Simulation summary

orthorhombic YbB2O4 in Pbcn by r²SCAN => rms displacement at 298 K (Yb, a) 0.084 Å, rms displacement at 298 K (Yb, b) 0.090 Å, rms displacement at 298 K (Yb, c) 0.094 Å, rms displacement at 298 K (B, a) 0.077 Å, rms displacement at 298 K (B, b) 0.071 Å, rms displacement at 298 K (B, c) 0.112 Å
monoclinic Ni4B3, 300 K by r²SCAN => frequency below which heat is carried (50%) 82 cm-1, frequency below which heat is carried (90%) 186 cm-1
trigonal Ba2Zn2O2TeSe in P3m1 by r²SCAN => refractive indices for light polarised (across c) 2.384, refractive indices for light polarised (along c) 2.095
triclinic La4NiCo3O12 in P-1 by r²SCAN+U => rms displacement at 298 K (La, a) 0.074 Å, rms displacement at 298 K (La, b) 0.070 Å, rms displacement at 298 K (La, c) 0.071 Å, rms displacement at 298 K (Ni, a) 0.061 Å, rms displacement at 298 K (Ni, b) 0.060 Å, rms displacement at 298 K (Ni, c) 0.060 Å
thortveitite-type scandium pyrosilicate, Sc 2p3/2 core level by HSE06 => binding energy from the valence band top 398.44 eV
rhombohedral ZnPdF6 in R-3 by r²SCAN => rms displacement at 298 K (Zn, c) 0.086 Å, rms displacement at 298 K (Zn, perpendicular to c) 0.091 Å, rms displacement at 298 K (Pd, c) 0.073 Å, rms displacement at 298 K (Pd, perpendicular to c) 0.078 Å, rms displacement at 298 K (F, c) 0.113 Å, rms displacement at 298 K (F, perpendicular to c) 0.108 Å
zeolite Li-A(BW) (LiAlSiO4·H2O) by r²SCAN => rms displacement at 298 K (H, a) 0.236 Å, rms displacement at 298 K (H, b) 0.241 Å, rms displacement at 298 K (H, c) 0.289 Å, rms displacement at 298 K (Si, a) 0.075 Å, rms displacement at 298 K (Si, b) 0.073 Å, rms displacement at 298 K (Si, c) 0.070 Å
monoclinic Sr2CuF8 in C2/m by r²SCAN (remark: has imaginary modes; may be too low, without LO-TO splitting) => highest phonon frequency 670 cm-1
tetragonal Ag2HgGeS4 in I-42m by r²SCAN => rms displacement at 298 K (S, c) 0.133 Å, rms displacement at 298 K (S, perpendicular to c) 0.138 Å
orthorhombic Sc2TeSe2 in Immm by HSE06+SOC => undoped carriers of each sign (600 K) 4.5e+14 per cm³, undoped carriers of each sign (900 K) 4.3e+16 per cm³
orthorhombic Ag2SnTeSe2 in Cmc2_1, conduction-band electrons by r²SCAN+SOC (remark: The undoped crystal's own electrons and holes change the coefficient by 10 μV/K or more up to 10¹⁸ per cm³ at 600 K and up to 10¹⁹ at 900 K, and the second set's often at heavier doping and lower temperature too. Those values hang on the gap, and on giving electrons and holes the same relaxation time. r2SCAN usually makes a gap too narrow. HSE06 gives these bands a gap of 0.63 eV) => Seebeck coefficient at 600 K (doping 1e+18 per cm³) -157 μV/K, Seebeck coefficient at 600 K (doping 1e+19 per cm³) -102 μV/K, Seebeck coefficient at 600 K (doping 1e+20 per cm³) -56 μV/K
monoclinic Sr2CaSnSe4 in P2/m by r²SCAN+rVV10 => rms displacement along one axis at 298 K (Sr) 0.099 Å, rms displacement along one axis at 298 K (Ca) 0.103 Å, rms displacement along one axis at 298 K (Sn) 0.125 Å, rms displacement along one axis at 298 K (Se) 0.100 Å
monoclinic LaWBO6 in P2_1 by r²SCAN (remark: signs depend on the cell's orientation) => piezoelectric strain coefficient (d14) -4.5 pC/N, piezoelectric strain coefficient (d16) -4.0 pC/N, piezoelectric strain coefficient (d21) 3.7 pC/N, piezoelectric strain coefficient (d22) -15.3 pC/N, piezoelectric strain coefficient (d23) 6.5 pC/N, piezoelectric strain coefficient (d25) -5.4 pC/N
SrRh4Si3 in P4/mmm by r²SCAN => vibrational free energy (50 K) 42 meV/atom, vibrational free energy (100 K) 39 meV/atom, vibrational free energy (200 K) 25 meV/atom, vibrational free energy (298 K) 1 meV/atom, vibrational free energy (600 K) -112 meV/atom, vibrational free energy (1000 K) -322 meV/atom
tetragonal BaAgSF in P4/nmm by r²SCAN => isochoric specific heat at 298 K 0.320 J/(g K)
NaGaSi2O6 clinopyroxene, 300 K by r²SCAN => cubic forces at classical thermal displacements percent of harmonic 13, four phonon percent of heat carrying phonons scattering 10, tunnelling percent of conductivity 8